Computed values

compound	space group	theory	mean atomic volume [Å³ per atom]
RbAlSiS4	I222	DFT-PBEsol	27.2
cubic scandium tantalum carbide (ScTaC2)	Fd-3m, cubic	DFT-r2SCAN	11.7